First-principles data

With PBEsol, we obtain for Ti substituting for Sn in Pd2Sn [Pnma] (1 in 8) a substitutional energy of -0.11 eV.

With r²SCAN, we obtain for a Sc substitutional on Ta in tetragonal Nb<sub>4</sub>Ta [I4/m] (1 in 5) an electronic DOS in a window of about ±0.4 eV centered on the Fermi energy of 1.338 states/eV per atom.